DFT results

Compound	Case	Theory	Remark	ΔE$_{seg}$ from a substitutional site in bulk WSi$_2$ (negative = attractive) [eV]
S substituting for Si at the (114)[1-10] symmetric tilt grain boundary in C11b WSi2	substituting for Si 1.7 Å from the boundary plane, one solute atom per 0.82 nm²	r2SCAN meta-GGA	not checked against measurements	-1.28